Computed values

r2SCAN on HSE06 geometries gives a K-for-Ga substitution in hexagonal GaN (charge -1, spin 1/2, about Cs symmetry, nucleus: Ga with 4 N at 1.93 to 1.96 Å, 1.96 Å from the atom with the most spin) a ⁶⁹Ga quadrupolar coupling constant C<sub>Q</sub> of 19.2 MHz and an integrated spin magnetization in the atom's Voronoi volume of -0.005 electrons. DD-PBE0 on HSE06 geometries predicts that the Fe–N complex (Fe<sub>Ga</sub>–N<sub>O</sub>) in monoclinic Ga<sub>2</sub>O<sub>3</sub> (charge +1, spin 5/2, on the Ga site with 6 O at a mean 2.00 Å and the O site with 3 Ga at a mean 1.87 Å, about Cs symmetry, nucleus: Ga with 3 O at 1.83 to 1.86 Å and 1 N at 1.96 Å, 3.39 Å from the atom with the most spin, mean of 2 alike) has a ⁶⁹Ga quadrupolar coupling constant C<sub>Q</sub> of -21.2 MHz and an integrated spin magnetization in the atom's Voronoi volume of 0.004 electrons.